PBE0-D3(BJ) gives the gas-phase reaction Si(iPr)(NMe2)3 → SiH(NMe2)3 + propene (remark: not checked against measurements) an enthalpy of reaction at 298 K of 121.8 kJ mol⁻¹ and a ΔS(298 K, 1 bar) for the reaction of 189 J/(mol K).
PBE0-D3(BJ) gives the gas-phase reaction Fe(hfac)3 + H2O → Fe(OH)(hfac)2 + Hhfac (hfac: hexafluoroacetylacetonato) (remark: not checked against measurements; a ground state's spin is unsure) an enthalpy of reaction at 298 K of 69.4 kJ mol⁻¹ and a ΔS(298 K, 1 bar) for the reaction of 69 J/(mol K).
ωB97M-V//PBE0-D3(BJ) predicts that the gas-phase reaction WH2Cp2 → WHCp2 + H (remark: not checked against measurements) has an enthalpy of reaction at 298 K of 304.9 kJ mol⁻¹.
r2SCAN-D4//PBE0-D3(BJ) predicts that the gas-phase reaction HfCp2Me2 + HF → HfCp2MeF + CH4 has an enthalpy of reaction at 298 K of -222.8 kJ mol⁻¹.